Computed values

compound & space group & case & theory & remark & result \\
\hline
Ga2O3 (amorphous) & - & Ga atom (bonded to 5 O; 2.62 Å from the defect) at interstitial H (charge +1; as a hydroxyl; nearest metals Ga at 2.5 Å, Ga at 2.5 Å, Ga at 2.6 Å, Ga at 2.8 Å and Ga at 2.8 Å) & HSE06 on r²SCAN geometries & such values missed their lab check; a learned potential made the glass & quadrupole interaction constant C_Q of the ⁷¹Ga nucleus 21.2 MHz \\
tetragonal titania & P4_2/mnm & rutile-type, pulled along [001] with all other stress components at zero & r2SCAN & on a k-mesh that may miss the band edges; past the first instability in r2SCAN & computed bandgap under a tensile strain of 1% 2.19 eV; computed bandgap under a tensile strain of 2.5% 2.16 eV; computed bandgap under a tensile strain of 5% 2.13 eV; computed bandgap under a tensile strain of 7.5% 2.13 eV; computed bandgap under a tensile strain of 10% 2.17 eV; computed bandgap under a tensile strain of 12.5% 2.25 eV \\